standard-density a-SiO2 network prepared by the bond-switch technique, one Kr atom
functional: rev-vdW-DF2 on r²SCAN+rVV10 geometries
remark: not checked against measurements; the glass is a bond-switching model
solution energy at the lowest site (from the free gas, negative if bound, median over 5 cells): -0.25 eV

Si4O5N2 in non-crystalline form, reaction Si-N + H2O → Si-OH + H-N of one molecule with one Si-N bond, at one 1.75 Å bond picked for a low transition state, with the attacked Si bonded to 2 O and 2 N, and the leaving N to 3 Si at angles of 115° and 129° to the bond
functional: rev-vdW-DF2 on r²SCAN+rVV10 geometries
remark: not checked against measurements; a learned potential made the glass
energy of the molecule beside the bond before it reacts (relative to the free gas and the empty glass): -0.58 eV

gaseous Ir(Me-amd), name: (N,N'-dimethylacetamidinato)iridium
functional: binary-encounter-Bethe (BEB) theory on Hartree-Fock orbitals with an ωB97M-V threshold
remark: not checked against measurements; Hartree-Fock's electronic state may differ from DFT's
peak total electron-impact ionization cross section: 22.9 Å²
electron energy at the peak of the ionization cross section: 72 eV

wurtzite GaN with Ca on 12.5% of the cation sites and Zr on 12.5% of the cation sites, stress-free, one quasi-random Ga36Ca6Zr6N48 cell, uniform polarization reversal through the layered hexagonal structure
functional: r²SCAN+rVV10
remark: not checked against measurements
switching barrier: 277.0 meV per formula unit
energy of the reversed state relative to the start, with the dopants left in place: -2.6 meV per formula unit
spontaneous polarization (half the charge switched along c): 117.6 μC/cm²

SiCl2OH adsorbed on Si-terminated tetragonal WSi2(112)
functional: rev-vdW-DF2
remark: some starts fell apart, so it may be short-lived
shortest bond from adsorbate O to surface Si: 1.83 Å
shortest bond from adsorbate Si to surface W: 2.50 Å
shortest bond from adsorbate Si to surface Si: 2.67 Å
O-H bond length within the adsorbate: 0.98 Å
O-Si bond length within the adsorbate: 1.83 Å
Si-Cl bond length within the adsorbate: 2.10 Å

bare TiN (100) substrate, surface Ti atom (bonded to 5 N, and to O of the adsorbate; 0.3 Å above the adsorbate-free surface's top heavy atom; one of 4 alike) beside intact adsorbed RuO4, coverage 0.86 per nm²
functional: PBEsol ΔSCF on r²SCAN+rVV10 geometries
remark: its lab check passed, but had no case like this; partly dissociated, with a bond stretched by over 18%; its calibration, in a metal, may not carry over
core-level Ti 2p3/2 binding energy (from the Fermi level, calibrated to one measured line): 455.16 eV

a-InGaZnO4 at a low density of 4.75 g/cm³, In atom (neighbours O at 2.08, 2.12, 2.19, 2.28, 2.37 and 2.37 Å; nearest metal Zn at 3.13 Å; 2.61 Å from the defect) at interstitial H (charge +1; as a hydroxyl; nearest metals In at 2.6 Å, In at 2.6 Å, Zn at 2.8 Å, In at 2.8 Å and Zn at 3.0 Å)
functional: r²SCAN
remark: such values missed their lab check, which had only other elements; a learned potential made the glass
quadrupole coupling C_Q of ¹¹⁵In: -282 MHz
field-gradient asymmetry η: 0.42

the reaction acac* + CH3CH2OH* → Hacac* + CH3CH2O* on Mo(110), Hacac: acetylacetone (enol), acac: acetylacetonate
functional: RPBE//rev-vdW-DF2
remark: not checked against measurements
reaction energy (each species adsorbed separately): -0.14 eV

Si-substituted Hf0.5Zr0.5O2 (monoclinic, P21/c) with a Si cation fraction of 3.12%, stress-free, one quasi-random Zr16Hf15SiO64 cell
functional: r²SCAN
remark: not checked against measurements
computed band gap (counting any defect levels): 4.31 eV

the reaction Al(CH3CH(CH2)CH3)2(Cp)* → Al(CH3CH(CH2)CH3)2* + (Cp)* on Al/Rh-terminated RhAl(110)
functional: harmonic transition-state theory on optB88-vdW//rev-vdW-DF2
remark: the same calculation in rev-vdW-DF2 missed its lab check on barriers; no saddle was found on the path
log10 of the forward rate constant in s⁻¹ (200 °C): 12.9
log10 of the forward rate constant in s⁻¹ (300 °C): 13.0
log10 of the forward rate constant in s⁻¹ (400 °C): 13.0
log10 of the backward rate constant in s⁻¹ (300 °C, per site at unit coverages): 8.7
log10 of the reaction probability per collision from the gas (300 °C): 0.0

the gas-phase dissociative electron attachment e⁻ + InCl2(NMe2) → InCl2 + NMe2⁻
functional: ωB97M-V//ωB97X-D3(BJ)
remark: not checked against measurements
thermochemical threshold energy at 0 K: 1.90 eV

reaction C2* → 2 C* on Si-terminated MnP-type RhSi(011) (axes b < a < c)
functional: RPBE//rev-vdW-DF2
remark: not checked against measurements
reaction energy (each species adsorbed separately): 1.26 eV

the gas-phase reaction Ge(NEtMe)4 + H2O → Ge(NEtMe)3(OH) + HNEtMe
functional: ωB97M(2)//PBE0-D3(BJ)
remark: not checked against measurements; the barrier from the reactants' complex may be much higher
activation enthalpy at 298 K (one step, from separated reactants): 71.3 kJ/mol

gaseous NbMe3, name: trimethylniobium
functional: ωB97M-V without VV10//ωB97X-D3(BJ)
dipole moment: 0.39 D

t-Hf0.5Zr0.5O2:Sr (P42/nmc) with 6.25% Sr on the cation sublattice and 3.12% charge-compensating V_O on the O sublattice, clamped to the polar phase's (001) plane at -2% biaxial strain, in its own lowest orientation, one quasi-random Hf15Zr15Sr2O62 cell
functional: r²SCAN+rVV10
remark: the tetragonal cell is distorted, and is tetragonal only on average
effective coordination number of O: 3.4
mean bond length of O: 2.138 Å

the hcp Ru(0001) / 7.2 O atoms per nm² / CsCl-type RuAl(110) junction, listed from the bottom up, matched at 15:8 surface cells, strained by up to 2%, close-packed rows parallel
functional: r²SCAN + Landauer transport
remark: this method missed its lab check on sharp joins of pure metals; an idealized interface; a lower structure may exist
specific resistance: 1.82 fΩ m²
mean electron reflection probability (incident from the lower Ru): 75.8 %
mean electron reflection probability (incident from the upper RuAl): 70.3 %
Landauer conductance per area: 0.4020 ×10¹⁵ S/m²

amorphous Si3N4 with 4.3×10¹⁴ cm⁻² NH2 and 4.3×10¹⁴ cm⁻² NH, inhibitor layer of benzaldehyde (bound by benzaldehyde + H* → C7H7O*), 1.16 nm² cell, 0.9 molecules per nm²
functional: r²SCAN+rVV10
remark: one patch of a glass that a learned potential made; the slab has a lower form; this layer may not form
fraction of the surface covered by the molecules' van der Waals spheres: 0.32
diameter of the widest opening: 7.4 Å
mean height of the molecules' top atoms above the surface: 3.8 Å

fcc copper, diffusion of the Si_Cu-V_Cu complex, path: the lowest for long-range travel
functional: GGA-PBEsol
remark: a rival form or path lies close; this method missed its lab check
migration barrier at a hydrostatic volume change of -1.5%: 0.749 eV
migration barrier at a hydrostatic volume change of +1.5%: 0.694 eV
migration barrier at -2% biaxial strain in the (111) plane in the most favourable orientation: 0.739 eV
migration barrier at +2% biaxial strain in the (111) plane in the most favourable orientation: 0.664 eV
migration barrier at -1% strain under uniaxial stress along [100] in the most favourable orientation: 0.704 eV
migration barrier at +1% strain under uniaxial stress along [100] in the most favourable orientation: 0.670 eV

gaseous Zn(NiPr2), name: (diisopropylamido)zinc
functional: binary-encounter-Bethe (BEB) theory on Hartree-Fock orbitals with an ωB97M-V threshold
remark: not checked against measurements
electron-impact ionization rate coefficient (Maxwellian electrons, kT = 2 eV): 9.1e-16 m³/s
electron-impact ionization rate coefficient (Maxwellian electrons, kT = 3 eV): 5.4e-15 m³/s
electron-impact ionization rate coefficient (Maxwellian electrons, kT = 5 eV): 3e-14 m³/s
electron-impact ionization rate coefficient (Maxwellian electrons, kT = 10 eV): 1.5e-13 m³/s

TiSi2 [Fddd], Fe on Ti's site at the stacking fault on (001), with a shift of 1/4[110], axes b < a < c
functional: RPBE on r²SCAN geometries
remark: not checked against measurements; this method finds another magnetic state
segregation energy (on the site nearest the fault plane, negative if bound): -0.076 eV
segregation energy (on the lowest site near the fault, negative if bound): -0.110 eV

Si dangling bond backed by two O and one Si near the SiO2/Si(110) interface, 1.4 Å into the amorphous SiO2 from interface 1, total charge 0, reaction: Si• + H2 → Si-H + H
functional: HSE
remark: one path at one site in one model; the released atom ends up bonded, not free; this method missed its lab check
forward barrier: 0.84 eV
reverse barrier: 0.82 eV
reaction energy (final less initial state): 0.02 eV

adsorbate-free Rh(111), F atom (bonded to N; one of 3 alike) of intact adsorbed NF3, coverage 1.01 per nm²
functional: r²SCAN on r²SCAN+rVV10 geometries
remark: at best metastable, as a reacted form is lower
Bader charge of F (ground state): -0.29 e
Bader charge of F (with the core hole, counting its charge): 0.11 e
adsorbate's gain of Bader electrons with the core hole (which overstates the charge transfer): 0.79

polar orthorhombic (Pca21) Hf0.5Zr0.5O2 with In on 12.5% of the cation sites and Ta on 12.5% of the cation sites, stress-free, one quasi-random Hf12Zr12In4Ta4O64 cell
functional: r²SCAN+rVV10
density: 8.461 g/cm³
effective polar phonon frequency: 303 cm-1

monoclinic HfO2 [P21/c], interstitial F next to interstitial H, charge -1, spin 1/2, about C1 symmetry, nucleus: H with 1 O at 0.97 Å and 1 Hf at 2.42 Å, part of the defect, 2.42 Å from the atom with the most spin
functional: r²SCAN on HSE06 geometries
remark: this charge is never the stable one
isotropic ¹H hyperfine coupling a: 11.1 MHz
axial ¹H hyperfine coupling b (A∥ = a + 2b): 1.76 MHz
net spin on the atom (in its Voronoi cell): 0.013 electrons

Ta-doped InGaZnO4 (R3m, 6.25% of In sites, 7.7×10²⁰ cm⁻³), crystal with Ga and Zn in separate layers, periodic array of neutral dopants, at the undoped r2SCAN lattice, no spin-orbit coupling
functional: LAK on r²SCAN geometries
remark: not checked against measurements
mean energy of the Ta d level in the conduction band (above the valence band edge): 3.75 eV
bottom of the Ta d level in the conduction band (above the valence band edge): 3.44 eV
top of the Ta d level in the conduction band (above the valence band edge): 4.01 eV
filling of the Ta d level in the conduction band: 0.0 %
share on Ta of the Ta d level in the conduction band: 58 %

bare Ru(0001), N atom (bonded to 3 C, and to Ru of the surface) of intact adsorbed NMe3, coverage 0.99 per nm²
functional: RPBE ΔSCF on r²SCAN+rVV10 geometries
remark: not checked against measurements
core-level N 1s binding-energy shift (relative to N bonded to 3 C in gaseous NMe3, after adding the adsorbate-free surface's work function): 0.29 eV

Mo(CO)4/MoSi2(10-11) (hexagonal phase, Si termination)
functional: rev-vdW-DF2
shortest bond from adsorbate Mo to surface Si: 2.57 Å
shortest bond from adsorbate Mo to surface Mo: 3.07 Å
shortest bond from adsorbate C to surface Mo: 2.09 Å
shortest bond from adsorbate C to surface Si: 2.13 Å
shortest bond from adsorbate O to surface Si: 1.88 Å
shortest bond from adsorbate O to surface Mo: 2.31 Å

AlH2F adsorbed on Al-terminated Al3Ta(110)
functional: r²SCAN+rVV10//rev-vdW-DF2
remark: the same calculation in rev-vdW-DF2 missed its lab check on binding energies
harmonic free energy of adsorption at 10 Pa (200 °C): -1.03 eV
harmonic free energy of adsorption at 10 Pa (300 °C): -0.77 eV
harmonic free energy of adsorption at 10 Pa (400 °C): -0.51 eV

reaction MoO2Br2(g) + SiH2Cl2(g) → MoO2(SiHCl2)Br(g) + HBr(g)
functional: transition-state theory with Eckart tunneling on PW6B95-D3(BJ)//ωB97X-D3(BJ)
remark: not checked against measurements
log10 of the rate constant in cm³ molecule⁻¹ s⁻¹ (100 °C, high-pressure limit): -37.0
log10 of the rate constant in cm³ molecule⁻¹ s⁻¹ (200 °C, high-pressure limit): -32.2
log10 of the rate constant in cm³ molecule⁻¹ s⁻¹ (300 °C, high-pressure limit): -29.1
log10 of the rate constant in cm³ molecule⁻¹ s⁻¹ (400 °C, high-pressure limit): -26.8

a-InGaZnO (In:Ga:Zn = 1:3:2), O atom (bonded to 2 Ga and 1 Zn; 2.70 Å from the defect) at an O vacancy holding one H (charge -1; as H on metal; the missing O was bonded to 3 Ga; nearest metals Ga at 1.6 Å, Ga at 1.8 Å, Ga at 2.1 Å, Ga at 3.4 Å and Ga at 3.6 Å)
functional: r²SCAN
remark: not checked against measurements; a learned potential made the glass; metals trap two of the electrons, and in HSE06 such forms are almost never as stable as charge +1; without the cell's charged background, about 0.2 eV higher per unit of positive charge; with the core hole its sign may differ
initial-state O 1s binding-energy shift (relative to its element's mean in the defect-free film): -0.23 eV
initial-state O 1s binding-energy shift (relative to the same atom without the defect): -0.08 eV

two-atom system of uncharged Fe and Ga in free space, lowest electronic state found, head-on collision, by centre-of-mass energy
functional: scalar-relativistic Hartree-Fock
remark: not checked against measurements
distance of closest approach (at 1 eV): 2.163 Å
distance of closest approach (at 3 eV): 1.907 Å
distance of closest approach (at 10 eV): 1.568 Å
distance of closest approach (at 30 eV): 1.282 Å
distance of closest approach (at 100 eV): 1.001 Å
distance of closest approach (at 300 eV): 0.763 Å

gas-phase dissociative electron attachment e⁻ + Pd(hfac)2 → Pd(hfac)⁻ + hfac, hfac: hexafluoroacetylacetonato
functional: r²SCAN-D4//ωB97X-D3(BJ)
remark: not checked against measurements
thermochemical threshold energy at 0 K: 2.18 eV